Crystal	Space group	System	Functional	Result
Ag1 Ni4 Sn1	F-43m, No. 216	-	PBEsol+SOC	average DOS within approximately ±0.2 eV of the Fermi level 1.086 states/eV per atom
Mo1 P2	Cmc2₁, No. 36	+6.75% shear deformation between [001] and [010]	r2SCAN+D3(BJ)-ATM	average DOS within approximately ±0.2 eV of the Fermi level 0.165 states/eV per atom; elastic strain energy 33.15 meV/atom; stress in shear 10.69 GPa